First-principles data

step from cyclo[C(CHCH3)CHCHCHCHCH]* and O* (initial state) to cyclo[C(CHCH2)CHCHCHCHCH]* and OH* (final state) on the Ru(0001) facet by harmonic transition-state theory on r2SCAN+rVV10//rev-vdW-DF2 (remark: the same calculation in rev-vdW-DF2 missed its lab check on barriers) → log10 of the forward rate constant in s⁻¹ (200 °C, per site at unit coverages) -3.5, log10 of the forward rate constant in s⁻¹ (300 °C, per site at unit coverages) -0.7, log10 of the forward rate constant in s⁻¹ (400 °C, per site at unit coverages) 1.2, log10 of the backward rate constant in s⁻¹ (300 °C, per site at unit coverages) 1.8
NH3* + O* → NH2* + OH* over Mo(110) at an O precoverage of 8.0 per nm², slab area 1.12 × 10⁻¹⁴ cm² per cell by harmonic transition-state theory on RPBE//rev-vdW-DF2 → log10 of the forward rate constant in s⁻¹ (200 °C, per site at unit coverages) 1.6, log10 of the forward rate constant in s⁻¹ (300 °C, per site at unit coverages) 3.5, log10 of the forward rate constant in s⁻¹ (400 °C, per site at unit coverages) 4.8, log10 of the backward rate constant in s⁻¹ (300 °C, per site at unit coverages) 7.8